DFT results

| Crystal | Space group | Functional | E_mix (ref. AlN and InN, both F-43m) [meV per atom] |
|---|---|---|---|
| aluminum indium nitride (Al₃InN₄) | No. 215 | PET-MAD-S 1.6 (machine-learned potential) | 54.01 |